MnI₂O₇ (Cmcm, no. 63) by r2SCAN meta-GGA → net moment 0.30 μB per atom
CoPd₆Si (P4/mmm, no. 123) by r2SCAN meta-GGA → net moment 0.00 μB per atom
europium telluride (EuTe) (Fm3̄m, no. 225), +2% axial strain along [111] at fixed cross-section by DFT (PBEsol) → net moment 3.49 μB per atom
NbReS₂Se₂ (P3m1, no. 156) by rev-vdW-DF2 → net moment 0.04 μB per atom
TiVO₄ (I4̄m2, no. 119), (110) plane strained biaxially by -1% by DFT (PBE) → net moment 0.16 μB per atom
MoVSe₄ (P6̄m2, no. 187), lattice parameters set to MoVS₄ values by r2SCAN meta-GGA → net moment 0.14 μB per atom
manganese(II) pyrophosphate (Mn₂P₂O₇) (P2₁/c, no. 14), +1.6% (001) biaxial strain, out-of-plane dimension fixed by RPBE (remark: not the ground state) → net moment 0.91 μB per atom
cubic SRO (Pm3̄m, no. 221) by DFT (PBE) → net moment 0.30 μB per atom [experimental value: SrRuO3 (Pnma): saturation moment per atom 0.32 μB]
Mo2ZrVSe8 (P-3m1) by RPBE → net moment 0.10 μB per atom
CaVF5 (C2/c) by r2SCAN meta-GGA → net moment 0.00 μB per atom
CuNi (P6̄m2, no. 187), P = 5 GPa by r2SCAN meta-GGA (remark: doubtful) → net moment 0.15 μB per atom
CuCdSn2O4 (Amm2) by HSE06 hybrid DFT → net moment 0.12 μB per atom